Compound & Space group & System & Method & Remark & Specific surface energy [J/m²] \\
\hline
Co1 Mn1 Ti2 & P4/mmm, No. 123 & (110) surface, 8.4 Å thick film & r2SCAN & doubtful: it includes the strain energy of another functional's geometry & 2.29 \\
LaFeGe3 & I4mm & (100) surface, 6.5 Å film & PBEsol & - & 1.30 \\